Within r²SCAN, BCoO₃ (R3̄c) is found to have a density of 5.01 g/cm³, an energy above competing phases of 42 meV/atom and a cohesive energy of 5.78 eV/atom.
Within HSE, GeMoO₆Ti (Pc) is found to have a calculated least direct gap of 1.42 eV and a density of 5.65 g/cm³.